Calculated properties

Within r²SCAN+rVV10, LiAgHfTe$_{3}$ [P2$_{1}$/m] is found to have a VBM-referenced center of mass of the occupied Te 5p partial DOS of -2.73 eV.
Within r²SCAN+rVV10, Cs6K3AlBi4 [P63/mmc] is found to have a VBM-referenced center of mass of the occupied Bi 6s partial DOS of -9.47 eV, a 6p-projected electron count per Bi site in the occupied bands of 4.5 and a VBM-referenced center of mass of the occupied Bi 6p partial DOS of -0.73 eV.
Within r2SCAN, CaCuPuS$_{3}$ [Cmcm] is found to have a VBM-referenced center of mass of the occupied S 3p partial DOS of -3.67 eV.
La(SH)3 [P63/m] was studied in r2SCAN, where its VBM-referenced center of mass of the occupied S 3p partial DOS equals -2.52 eV.
GaCr5Se8 [C2/m] was studied in r2SCAN, where its VBM-referenced center of mass of the occupied Se 4p partial DOS equals -3.11 eV.
Rb2Li2US4 [C2/m, No. 12] was studied in r²SCAN+rVV10, where its VBM-referenced center of mass of the occupied S 3p partial DOS equals -2.57 eV.
Within r²SCAN+rVV10, Rb2NbBr5Cl [I4mm] is found to have a VBM-referenced center of mass of the occupied Cl 3p partial DOS of -4.00 eV.
Rb$_{2}$PaBr$_{4}$Cl$_{2}$ [C2/m] was studied in r²SCAN+rVV10, where its VBM-referenced center of mass of the occupied Br 4p partial DOS equals -3.50 eV, its 3p-projected electron count per Cl site in the occupied bands equals 5.4 and its VBM-referenced center of mass of the occupied Cl 3p partial DOS equals -4.08 eV.
Within r²SCAN+rVV10, FrGdTe$_{2}$ [R-3m] is found to have a VBM-referenced center of mass of the occupied Te 5p partial DOS of -1.50 eV.
Within r²SCAN+rVV10, KNaSn$_{2}$I$_{6}$ [R3] is found to have a VBM-referenced center of mass of the occupied I 5p partial DOS of -2.51 eV.
Within r²SCAN+rVV10, La$_{3}$AgGeTe$_{7}$ [P6$_{3}$] is found to have a VBM-referenced center of mass of the occupied Ge 4s partial DOS of -9.30 eV, a 4p-projected electron count per Ge site in the occupied bands of 2.4, a 5s-projected electron count per Te site in the occupied bands of 1.7, a VBM-referenced center of mass of the occupied Te 5s partial DOS of -10.77 eV, a 5p-projected electron count per Te site in the occupied bands of 4.4 and a VBM-referenced center of mass of the occupied Te 5p partial DOS of -2.22 eV.
RbTbTe2 [R-3m, No. 166] was studied in r²SCAN+rVV10, where its VBM-referenced center of mass of the occupied Te 5p partial DOS equals -1.68 eV.
Within r²SCAN+rVV10, Ba$_{2}$Te$_{2}$S$_{5}$ [P-1] is found to have a VBM-referenced center of mass of the occupied S 3p partial DOS of -2.55 eV.
BaHgNpBr$_{6}$ [P312] was studied in r²SCAN+rVV10, where its VBM-referenced center of mass of the occupied Np 5f partial DOS equals -1.64 eV, its 4p-projected electron count per Br site in the occupied bands equals 5.4 and its VBM-referenced center of mass of the occupied Br 4p partial DOS equals -2.80 eV.
Within r²SCAN+U+rVV10, TlMnTiCl$_{6}$ [Cc] is found to have a VBM-referenced center of mass of the occupied Ti 3d partial DOS of -2.52 eV, a 3p-projected electron count per Cl site in the occupied bands of 5.5 and a VBM-referenced center of mass of the occupied Cl 3p partial DOS of -3.18 eV.
Cs3Ca2PaTe6 [C2/m] was studied in r²SCAN+rVV10, where its VBM-referenced center of mass of the occupied Te 5s partial DOS equals -9.59 eV, its 5p-projected electron count per Te site in the occupied bands equals 4.9 and its VBM-referenced center of mass of the occupied Te 5p partial DOS equals -1.04 eV.
Within r²SCAN+rVV10, HgGa$_{2}$Te$_{3}$S [P1] is found to have a VBM-referenced center of mass of the occupied Te 5s partial DOS of -10.77 eV, a 5p-projected electron count per Te site in the occupied bands of 4.4, a VBM-referenced center of mass of the occupied Te 5p partial DOS of -2.21 eV, a 3p-projected electron count per S site in the occupied bands of 4.7 and a VBM-referenced center of mass of the occupied S 3p partial DOS of -3.00 eV.
Within r²SCAN+rVV10, HgNpGeI$_{6}$ [P312] is found to have a VBM-referenced center of mass of the occupied Ge 4s partial DOS of -7.14 eV, a 4p-projected electron count per Ge site in the occupied bands of 1.9, a 5p-projected electron count per I site in the occupied bands of 5.1 and a VBM-referenced center of mass of the occupied I 5p partial DOS of -2.61 eV.
Ga$_{2}$GeTe [I-42d] was studied in r²SCAN+rVV10, where its VBM-referenced center of mass of the occupied Ge 4p partial DOS equals -2.80 eV, its 5s-projected electron count per Te site in the occupied bands equals 1.6, its VBM-referenced center of mass of the occupied Te 5s partial DOS equals -11.88 eV, its 5p-projected electron count per Te site in the occupied bands equals 4.1 and its VBM-referenced center of mass of the occupied Te 5p partial DOS equals -3.39 eV.
Within r²SCAN+rVV10, KTlSnSe$_{2}$ [C2/m] is found to have a VBM-referenced center of mass of the occupied Sn 5s partial DOS of -6.01 eV, a 5p-projected electron count per Sn site in the occupied bands of 2.0, a 4p-projected electron count per Se site in the occupied bands of 4.7 and a VBM-referenced center of mass of the occupied Se 4p partial DOS of -2.16 eV.
Within r²SCAN+rVV10, RbCeNiSe$_{3}$ [Cmcm] is found to have a VBM-referenced center of mass of the occupied Ni 3d partial DOS of -1.82 eV, a 4p-projected electron count per Se site in the occupied bands of 4.7 and a VBM-referenced center of mass of the occupied Se 4p partial DOS of -2.55 eV.
Within r²SCAN+rVV10, NaTl$_{3}$Te$_{2}$ [C2/m] is found to have a VBM-referenced center of mass of the occupied Te 5p partial DOS of -1.86 eV.
Within r²SCAN+rVV10, Cs2SnNb6Cl18 [R-3] is found to have a VBM-referenced center of mass of the occupied Nb 4d partial DOS of -3.10 eV, a 3p-projected electron count per Cl site in the occupied bands of 5.4 and a VBM-referenced center of mass of the occupied Cl 3p partial DOS of -4.31 eV.
Within r²SCAN+rVV10, Cs$_{2}$Bi$_{2}$ZnS$_{5}$ [Pnma] is found to have a VBM-referenced center of mass of the occupied Zn 3d partial DOS of -6.05 eV, a 3p-projected electron count per S site in the occupied bands of 4.9 and a VBM-referenced center of mass of the occupied S 3p partial DOS of -1.87 eV.